DFT results

With HSE06@PBE, we obtain for the (0001) phenacite-type Ge3N4 surface (slab thickness = 7.8 Å) a CBM depth below vacuum of 4.92 eV. Calculations on a Hg_Al center (site 5 of 5) in GaAl5N3As3 (No. 156) (with 20% mercury) with r²SCAN yield an electronic density of states near the Fermi level (within about 0.4 eV) of 0.161 states/eV per atom. Calculations on a sheet of C (under +3.2% of biaxial strain in its plane) with GGA-PBEsol (remark: doubtful) yield an electron work function of 4.57 eV. With r2SCAN+D3(BJ), we obtain for a two-dimensional crystal of lead tin iodide PbSnI6 (No. 146) (1-layer) an energy of cleavage of 0.18 J/m². With GGA-PBE, we obtain for ordered Ge0.7Si0.3 (No. 8) a computed largest eigenvalue gap in the neighborhood of the Fermi level of 0.484 eV and a computed gap between the highest occupied and lowest unoccupied levels of 0.484 eV. With HSE, we obtain for the (0 0 1) rock-salt GaN surface (No. 225) (slab thickness = 10.7 Å) a computed band gap of 0.89 eV. Experimentally, bulk GaN (hexagonal, P63mc) has a band gap of 3.36 eV (300 K). Calculations on a Ta_Sn center (site 2 of 2) in ordered Sn0.75Ge0.25O2 (No. 71) (site fraction 1/6) with SevenNet-0 (machine-learned potential) yield a substitutional energy of -3.37 eV. With SevenNet-0 (machine-learned potential), we obtain for ordered Zr0.5Ti0.5N (No. 59) a formation enthalpy of -1.72 eV atom⁻¹. With EAM (force field), we obtain for the (001) surface of WMo2 (Fmmm) (20.0 Å film) a surface energy of 2.06 J/m². With DFT-LDA, we obtain for a neutral V_Se center (next to 3 Bi and 3 Sb) in a sheet of BiSbSe3 (35 atoms per supercell) a computed largest eigenvalue gap in the neighborhood of the Fermi level of 0.579 eV and a computed gap between the highest occupied and lowest unoccupied levels of 0.579 eV. With GGA-PBEsol, we obtain for the (0 0 1) NbPS surface (No. 71) (slab thickness = 11.9 Å) a surface energy of 1.40 J/m². Calculations on a sheet of CuSe (P4/nmm) (1 layer) with PBE+D3(BJ) yield an electron work function of 5.60 eV. With GGA-PBE, we obtain for a neutral B interstitial in TaNbC (P3m1) (27-atom cell, from the pure elements) a defect formation energy of -0.32 eV. Calculations on a sheet of WO2F2 (Cmcm) (1 layer) with DFT-LDA yield an ionisation energy of 8.82 eV. Calculations on the zirconium tantalum silicide ZrTa2Si6 (No. 21) with LDA+SOC (remark: doubtful: it includes the strain energy of another functional's geometry) yield a formation enthalpy of -0.58 eV atom⁻¹. With GGA-PBEsol, we obtain for CoCO3 (No. 167) (remark: not the ground state) a largest on-site spin moment of 2.542 Bohr magnetons.